[DFT-r2SCAN] Ge3Sn3Se2Te4 in C2/m: calculated direct gap Eg,dir = 0.223 eV